Computed values

[r2SCAN ΔSCF on r2SCAN+rVV10 geometries] bare W(110), surface W atom (bonded to H and 10 W, and to C and Ga of the adsorbate; 0.1 Å above the adsorbate-free surface's top heavy atom; one of 2 alike) beside intact adsorbed GaMe3, coverage 0.88 per nm² (remark: its lab check passed, but had no case like this; at best metastable, as a reacted form is lower): EB(W 4f7/2) (EF = 0, calibrated to one experimental line) = 31.32 eV, W 4f7/2 chemical shift referenced to the substrate's own W 4f7/2 line = -0.07 eV, initial-state component of the W 4f7/2 binding energy shift with respect to the substrate line = 0.10 eV, core-hole screening contribution to the W 4f7/2 BE shift relative to the substrate signal = -0.17 eV